HSE06 on r2SCAN geometries predicts that hexagonal ZnO (#186) (WZ, uniaxial strain ⊥ (101̄0), laterally clamped) (remark: not checked against measurements) has an ideal strength under uniaxial strain (estimated at the r2SCAN peak strain) of 24.6 GPa.